Calculated properties

| formula | symmetry | case | method | remark | result |
|---|---|---|---|---|---|
| aqueous oxidation of the Si-H bond of Si(OSiH3)(SiH3)2-H (a cluster model of silicon's native oxide) by HO2⁻ | - | 3 extra explicit H2O, [etchant] = 1 M, multistep oxidation pathway | LC-ωPBE-D3(BJ)/SMD//B3LYP-D4 | this method missed its lab check; the change with temperature is unreliable | log10 of the Eyring rate per bond in s⁻¹ (80 °C, 1 mol/L of etchant) -0.5 |
| CdTe (cadmium(II) telluride) | F-43m, #216 | coherent twin interface on the (111) plane, rotation twin, 2% biaxial tensile strain in the plane, repeat distance 34 Å | HSE06 on r2SCAN geometries | not checked against measurements | theoretical band gap without the fault 1.320 eV |
| hydroxylated bixbyite In2O3(111) surface with a bridging OH density of 3.4 nm⁻² | - | reaction O-GaMe2* + H2O → O-GaMe(OH)* + CH4 (co-reactant's ligand exchange; following O-H* + GaMe3 → O-GaMe2* + CH4; the grafted Ga is bonded to one O and one OH of the surface), surface cell area 1.78 nm² | RPBE//r2SCAN+rVV10 | r2SCAN+rVV10 missed its lab check on barriers; the barrier may be largely the molecule's release from another site | activation barrier (from the adsorbed state) 0.98 eV; transition-state energy (relative to the separated reactants) 0.54 eV; reverse barrier (from an intermediate) 0.71 eV; overall barrier (largest rise from any state to a later one, desorption included) 1.34 eV |
| GaP (gallium monophosphide) | F-43m, #216 | antimony on a phosphorus site at an antiphase domain boundary lying on (110), translated along the interface relative to the ideal geometry, total charge 0 | HSE06 on r2SCAN geometries (VASP) | not checked against measurements; the reference site may not be converged | segregation energy (on the site nearest the fault plane, negative if bound) -0.187 eV |